DFT results

At the transition-state theory with Eckart tunneling on PBE0-D3(BJ)//ωB97X-D3(BJ) level, the gas-phase oxidative addition MoI4 + NH3 → MoH(NH2)I4 (remark: the same calculation in ωB97M-V missed its lab check on rates; needs a change of spin, so may be far slower; may be far slower at low pressure) shows a log₁₀ k_∞ at 100 °C (singlet PES, k_∞ in cm³ molec⁻¹ s⁻¹) of -34.8, a log₁₀ k_∞ at 200 °C (singlet PES, k_∞ in cm³ molec⁻¹ s⁻¹) of -30.3, a log₁₀ k_∞ at 300 °C (singlet PES, k_∞ in cm³ molec⁻¹ s⁻¹) of -27.3 and a log₁₀ k_∞ at 400 °C (singlet PES, k_∞ in cm³ molec⁻¹ s⁻¹) of -25.1.
According to transition-state theory with Eckart tunneling on PW6B95-D3(BJ)//ωB97X-D3(BJ), SiH2Cl2 + H2O2 → SiH2ClOOH + HCl (gas-phase protonolysis) (remark: the same calculation in ωB97M-V missed its lab check on rates; part of the path wasn't followed, so the barrier may be higher) has a base-10 logarithm of the limiting high-pressure rate constant k_∞ in cm³ molecule⁻¹ s⁻¹ at 100 °C of -23.9, a base-10 logarithm of the limiting high-pressure rate constant k_∞ in cm³ molecule⁻¹ s⁻¹ at 200 °C of -21.8, a base-10 logarithm of the limiting high-pressure rate constant k_∞ in cm³ molecule⁻¹ s⁻¹ at 300 °C of -20.4 and a base-10 logarithm of the limiting high-pressure rate constant k_∞ in cm³ molecule⁻¹ s⁻¹ at 400 °C of -19.4.
At the transition-state theory with Eckart tunneling on PBE0-D3(BJ)//ωB97X-D3(BJ) level, the gas-phase ligand-exchange reaction Nb(CH3)3Cl2 + SiH2Cl2 → Nb(CH3)2Cl3 + SiH2ClCH3 (remark: not checked against measurements) shows a base-10 logarithm of the limiting high-pressure rate constant k_∞ in cm³ molecule⁻¹ s⁻¹ at 100 °C of -35.3, a base-10 logarithm of the limiting high-pressure rate constant k_∞ in cm³ molecule⁻¹ s⁻¹ at 200 °C of -31.1, a base-10 logarithm of the limiting high-pressure rate constant k_∞ in cm³ molecule⁻¹ s⁻¹ at 300 °C of -28.3 and a base-10 logarithm of the limiting high-pressure rate constant k_∞ in cm³ molecule⁻¹ s⁻¹ at 400 °C of -26.3.
At the transition-state theory with Eckart tunneling on PW6B95-D3(BJ)//ωB97X-D3(BJ) level, the gas-phase reaction HfCl4 + SiF(OH)(OSiH3)2 → Hf(OSiF(OSiH3)2)Cl3 + HCl (second reactant: a molecular model of a silanol beside a fluoride; surface modeled: silica) (remark: not checked against measurements; another of the model's groups binds in the highest saddle, which may lie too low; overstated, as the saddle lies below the reactants) shows a base-10 logarithm of the limiting high-pressure rate constant k_∞ in cm³ molecule⁻¹ s⁻¹ at 100 °C of -15.3, a base-10 logarithm of the limiting high-pressure rate constant k_∞ in cm³ molecule⁻¹ s⁻¹ at 200 °C of -15.6, a base-10 logarithm of the limiting high-pressure rate constant k_∞ in cm³ molecule⁻¹ s⁻¹ at 300 °C of -15.7 and a base-10 logarithm of the limiting high-pressure rate constant k_∞ in cm³ molecule⁻¹ s⁻¹ at 400 °C of -15.8.
At the transition-state theory with Eckart tunneling on PBE0-D3(BJ)//ωB97X-D3(BJ) level, the gas-phase reaction Hf(CH3)2Cp2 + Si(OH)2(OSiH3)2 → Hf(OSi(OH)(OSiH3)2)(CH3)Cp2 + CH4 (second reactant: a molecular model of a geminal silanol; surface modeled: silica) (remark: not checked against measurements) shows a base-10 logarithm of the limiting high-pressure rate constant k_∞ in cm³ molecule⁻¹ s⁻¹ at 100 °C of -18.2, a base-10 logarithm of the limiting high-pressure rate constant k_∞ in cm³ molecule⁻¹ s⁻¹ at 200 °C of -18.2, a base-10 logarithm of the limiting high-pressure rate constant k_∞ in cm³ molecule⁻¹ s⁻¹ at 300 °C of -18.2 and a base-10 logarithm of the limiting high-pressure rate constant k_∞ in cm³ molecule⁻¹ s⁻¹ at 400 °C of -18.2.
At the transition-state theory with Eckart tunneling on CCSD(T)//ωB97X-D3(BJ) level, the reaction B(CH3)3(g) + Si2H6(g) → CH3B(CH3)SiH3(g) + SiH3CH3(g) (remark: not checked against measurements) shows a base-10 logarithm of the limiting high-pressure rate constant k_∞ in cm³ molecule⁻¹ s⁻¹ at 100 °C of -39.4, a base-10 logarithm of the limiting high-pressure rate constant k_∞ in cm³ molecule⁻¹ s⁻¹ at 200 °C of -34.3, a base-10 logarithm of the limiting high-pressure rate constant k_∞ in cm³ molecule⁻¹ s⁻¹ at 300 °C of -30.9 and a base-10 logarithm of the limiting high-pressure rate constant k_∞ in cm³ molecule⁻¹ s⁻¹ at 400 °C of -28.4.
According to transition-state theory with Eckart tunneling on PW6B95-D3(BJ)//ωB97X-D3(BJ), the gas-phase ligand exchange Cu(acac)2 + SiH2Cl2 → Cu(acac)Cl + SiH2ClOC(CH3)(CHC(CH3)(O)) (acac: acetylacetonate) (remark: not checked against measurements) has a base-10 logarithm of the limiting high-pressure rate constant k_∞ in cm³ molecule⁻¹ s⁻¹ at 100 °C of -22.2, a base-10 logarithm of the limiting high-pressure rate constant k_∞ in cm³ molecule⁻¹ s⁻¹ at 200 °C of -20.9, a base-10 logarithm of the limiting high-pressure rate constant k_∞ in cm³ molecule⁻¹ s⁻¹ at 300 °C of -20.0 and a base-10 logarithm of the limiting high-pressure rate constant k_∞ in cm³ molecule⁻¹ s⁻¹ at 400 °C of -19.4.
At the transition-state theory with Eckart tunneling on PW6B95-D3(BJ)//ωB97X-D3(BJ) level, Zn(CH3)2 + HCOOH → Zn(HCOO)(CH3) + CH4 (gas-phase protonolysis) (remark: the same calculation in ωB97M-V missed its lab check on rates) shows a base-10 logarithm of the limiting high-pressure rate constant k_∞ in cm³ molecule⁻¹ s⁻¹ at 100 °C of -15.2, a base-10 logarithm of the limiting high-pressure rate constant k_∞ in cm³ molecule⁻¹ s⁻¹ at 200 °C of -15.0, a base-10 logarithm of the limiting high-pressure rate constant k_∞ in cm³ molecule⁻¹ s⁻¹ at 300 °C of -14.8 and a base-10 logarithm of the limiting high-pressure rate constant k_∞ in cm³ molecule⁻¹ s⁻¹ at 400 °C of -14.6.
According to transition-state theory with Eckart tunneling on r2SCAN-D4//ωB97X-D3(BJ), gas-phase protolytic ligand exchange between MoCl4 and HN(CH3)2 forming Mo(N(CH3)2)Cl3 and HCl (remark: the same calculation in ωB97M-V missed its lab check on rates) has a base-10 logarithm of the limiting high-pressure rate constant k_∞ in cm³ molecule⁻¹ s⁻¹ at 100 °C of -18.1, a base-10 logarithm of the limiting high-pressure rate constant k_∞ in cm³ molecule⁻¹ s⁻¹ at 200 °C of -17.2, a base-10 logarithm of the limiting high-pressure rate constant k_∞ in cm³ molecule⁻¹ s⁻¹ at 300 °C of -16.5 and a base-10 logarithm of the limiting high-pressure rate constant k_∞ in cm³ molecule⁻¹ s⁻¹ at 400 °C of -16.1.
At the transition-state theory with Eckart tunneling on PBE0-D3(BJ)//ωB97X-D3(BJ) level, the gas-phase reaction Hf(CH3)2Cp2 + B(OH)(OSiH3)2 → Hf(OB(OSiH3)2)(CH3)2Cp + CpH (second reactant: a molecular model of boron's hydroxyl; surface modeled: silica) (remark: not checked against measurements; part of the path wasn't followed, so the barrier may be higher) shows a base-10 logarithm of the limiting high-pressure rate constant k_∞ in cm³ molecule⁻¹ s⁻¹ at 100 °C of -26.4, a base-10 logarithm of the limiting high-pressure rate constant k_∞ in cm³ molecule⁻¹ s⁻¹ at 200 °C of -24.3, a base-10 logarithm of the limiting high-pressure rate constant k_∞ in cm³ molecule⁻¹ s⁻¹ at 300 °C of -22.9 and a base-10 logarithm of the limiting high-pressure rate constant k_∞ in cm³ molecule⁻¹ s⁻¹ at 400 °C of -21.9.
At the transition-state theory with Eckart tunneling on PBE0-D3(BJ)//ωB97X-D3(BJ) level, the reaction Al(C2H5)3(g) + Si2H6(g) → Al(C2H5)2(SiH3)(g) + SiH3CH2CH3(g) (remark: not checked against measurements) shows a base-10 logarithm of the limiting high-pressure rate constant k_∞ in cm³ molecule⁻¹ s⁻¹ at 100 °C of -29.6, a base-10 logarithm of the limiting high-pressure rate constant k_∞ in cm³ molecule⁻¹ s⁻¹ at 200 °C of -26.5, a base-10 logarithm of the limiting high-pressure rate constant k_∞ in cm³ molecule⁻¹ s⁻¹ at 300 °C of -24.5 and a base-10 logarithm of the limiting high-pressure rate constant k_∞ in cm³ molecule⁻¹ s⁻¹ at 400 °C of -23.0.
At the transition-state theory with Eckart tunneling on r2SCAN-D4//ωB97X-D3(BJ) level, the gas-phase abstraction Ru(EtCp)(dmpd) + CH3 → Ru(cyclo[C(CH2CH2)CHCHCHCH])(dmpd) + CH4 (dmpd: 2,4-dimethylpentadienyl) (remark: not checked against measurements) shows a base-10 logarithm of the limiting high-pressure rate constant k_∞ in cm³ molecule⁻¹ s⁻¹ at 100 °C of -19.1, a base-10 logarithm of the limiting high-pressure rate constant k_∞ in cm³ molecule⁻¹ s⁻¹ at 200 °C of -17.9, a base-10 logarithm of the limiting high-pressure rate constant k_∞ in cm³ molecule⁻¹ s⁻¹ at 300 °C of -17.1 and a base-10 logarithm of the limiting high-pressure rate constant k_∞ in cm³ molecule⁻¹ s⁻¹ at 400 °C of -16.5.